DFT results

PBEsol predicts that Si: silicon with 2 Si added, in charge state +2, structure 26f01f has an energy change from the start of -0.51 eV.
r2SCAN meta-GGA predicts that HfO2: monoclinic HfO2 with 1 Al and 1 N added, and 1 Hf and 2 O removed, in charge state −2, structure a57ea3 has an energy change from the start of -0.26 eV.
PBEsol predicts that SiC: 4H-SiC with 2 N added and 3 C removed, in charge state +2, structure ab137f has an energy change from the start of -0.21 eV.
PBEsol gives MgO: MgO with 1 B, 1 C and 1 H added, and 1 O removed, in charge state +2, structure fa5d37 an energy change from the start of -2.22 eV.
r2SCAN meta-GGA gives Ru: the Ru(0001) surface with 1 C, 1 Ru and 3 H added, structure 184bef an energy change from the start of -0.09 eV.
PBEsol gives Ge: germanium with 2 C and 1 N added, and 4 Ge removed, in charge state −1, structure a47500 an energy change from the start of -0.73 eV.
PBEsol gives BN: monolayer hexagonal BN with 1 C, 1 N and 1 H added, structure 2cfa7b an energy change from the start of -0.65 eV.
PBEsol predicts that Cu: the Cu(111) surface with 1 O and 1 Si added, structure a1ea84 has an energy change from the start of -0.25 eV.
PBEsol predicts that AlN: AlN with 1 B, 1 Sc and 1 H added, and 2 Al removed, in charge state −1, structure ce1eed has an energy change from the start of -1.57 eV.
PBEsol gives GaN: GaN with 1 C added and 2 N removed, in charge state −1, structure 07747e an energy change from the start of -4.40 eV.
PBEsol gives SiO2: α-quartz with 1 B and 2 N added, and 1 O and 1 Si removed, structure 75ec88 an energy change from the start of -1.68 eV.